Task: estimate the PBE result for NdTiN2 (R-3m).
Answer: volume 12.8 A^3/atom